DFT results

Formula & System & Method & Remark & Alloy formation energy referenced to the corresponding Sb2Se3 and Bi2Se3 sheets [meV atom⁻¹] \\
\hline
Bi5SbSe9 & sheet & PBE+D3(BJ) & doubtful: it includes the strain energy of another functional's geometry & -0.300 \\